Task: estimate the r²SCAN result for intermetallic Ta2RhPt (space group Cmmm).
Answer: mean Ta Bader volume 13.6 Å^3, mean Rh Bader volume 17.1 Å^3 and mean Pt Bader volume 19.1 Å^3